Computed values

According to B2GP-PLYP-D3(BJ)//ωB97X-D3(BJ), the ion-pair channel e⁻ + TiH3(SH)(g) → TiH3⁺(g, rearranged) + SH⁻(g) + e⁻ (remark: not checked against measurements) has a thermochemical threshold at 0 K of 8.15 eV.
According to r²SCAN+rVV10, a gain peak (mostly the antisymmetric deformation of CH3 bonded to N; the lower in wavenumber of 2 such) in the infrared difference spectrum (after less before, reacting groups only, field normal to the surface, 20 cm-1 line width) of the step O-H* + SiMe2(NMe2)2 → O-SiMe(NMe2)2* + CH4 on SiO2 (amorphous, surface OH: 4.1 nm⁻²) (in-plane cell area of 1.5 nm²) (remark: not checked against measurements; one small patch, and a learned potential made the glass; the product may have lower forms) has an IR intensity gain per cell, expressed as a single line of equal peak height of 10 km/mol.